YFe2Ge2 (I4/mmm), +1.5% biaxial strain in the (001) plane by MVS → net spin moment 0.97 Bohr magnetons per atom
GaInLa6Mn2S14 (P3), spins alternating (0001) planes by HISS → net spin moment 0.00 Bohr magnetons per atom
Fe2MnNi (P4/mmm) by GGA-PBEsol (remark: doubtful) → net spin moment 0.70 Bohr magnetons per atom
AlC2Fe6Sn (Fm-3m) by optB86b-vdW+SOC → net spin moment 0.53 Bohr magnetons per atom
CuMoO4 (P2/c) by r²SCAN → net spin moment 0.17 Bohr magnetons per atom
S3SeSnV (Pm), on the lattice of TaSnS3Se by DFT-LDA → net spin moment 0.11 Bohr magnetons per atom
BiFeGa2O6 (R3), on the lattice of BiIn2FeO6 by r²SCAN → net spin moment 0.50 Bohr magnetons per atom
CrO6RaSe (P312), at 6 GPa by MS0 → net spin moment 0.22 Bohr magnetons per atom
LaCeCu2Si2 (P-3m1) by r²SCAN → net spin moment 0.17 Bohr magnetons per atom
CoMn2Ni9 (P4/mmm) by GGA-PBEsol → net spin moment 1.14 Bohr magnetons per atom
MnPdSb4 (P2/m), spins up-down-up-down by HSEsol → net spin moment 0.00 Bohr magnetons per atom
CaNiO2 (Pmmn), at 2 GPa by GGA-PBEsol → net spin moment 0.48 Bohr magnetons per atom
AlCr3FeSe8Zn (R3m) by r²SCAN (remark: not the ground state) → net spin moment 0.93 Bohr magnetons per atom
Te4V5 (I4/m) by r²SCAN (remark: doubtful) → net spin moment 0.96 Bohr magnetons per atom
AuMn (Pm-3m) by GGA-PBEsol → net spin moment 0.00 Bohr magnetons per atom
H6MnRb3 (Fm-3m) by GGA-PBEsol → net spin moment 0.20 Bohr magnetons per atom
CoTa (Pm-3m) by HISS (remark: not the ground state) → net spin moment 0.98 Bohr magnetons per atom
Fe5GaV4 (P4/mmm) by OFR2 → net spin moment 0.26 Bohr magnetons per atom
Co3Si (Fm-3m) by PBEsol+SOC → net spin moment 0.93 Bohr magnetons per atom
BaMn2PSb (I4mm), spins ferromagnetic by WC → net spin moment 0.68 Bohr magnetons per atom
F6NiRh (R-3), on the lattice of GeRhF6 by GGA-PBEsol → net spin moment 0.37 Bohr magnetons per atom
BaMn3O6 (C2/m) by PBE+U → net spin moment 1.10 Bohr magnetons per atom
Ti2CoAl (I4/mmm) by GGA-PBEsol → net spin moment 0.09 Bohr magnetons per atom
AlCCoFe2 (P4/mmm), at 1.5 GPa by DFT-LDA → net spin moment 0.09 Bohr magnetons per atom
Cd3MnPt4 (Pmmm) by GGA-PBEsol → net spin moment 0.57 Bohr magnetons per atom
FeMn4Pd3 (Pmmm) by GGA-PBEsol → net spin moment 2.18 Bohr magnetons per atom
CsI3Ti (P63/mmc), -1% biaxial strain in the (10-10) plane by GGA-PBEsol → net spin moment 0.28 Bohr magnetons per atom
NaFe2Sb2 (I4/mmm), +0.8% uniaxial strain along [100] by GGA-PBEsol → net spin moment 0.82 Bohr magnetons per atom
AsCo5Ga (P4/mmm) by r²SCAN → net spin moment 0.83 Bohr magnetons per atom
Ge2NpPt2 (I4/mmm) by GGA-PBEsol (remark: not the ground state) → net spin moment 0.80 Bohr magnetons per atom
Fe5Ni2Pt (I4/mmm) by HSE → net spin moment 2.20 Bohr magnetons per atom
CoCrPt2 (P4/mmm) by HSE12s (remark: doubtful: the cell isn't fully relaxed) → net spin moment 1.62 Bohr magnetons per atom